Crystal	Space group	Case	Functional	Remark	Work function [eV]
BaMn2PAs	I4mm	(100) surface, 7.6 Å film	hybrid DFT (HSE06)	doubtful	3.37
(100) La<sub>2</sub>PtGa surface	P2<sub>1</sub>/m, no. 11	film 17.1 angstroms in thickness	hybrid DFT (HSE06)	-	3.13
(11-20) Ti<sub>3</sub>TaC<sub>2</sub>N<sub>2</sub> surface	R-3m, no. 166	film 4.6 angstroms in thickness	DFT-PBEsol	-	3.78
(001) MgScGa surface	Pnma, no. 62	film 16.6 angstroms in thickness	BEEF-vdW	-	4.04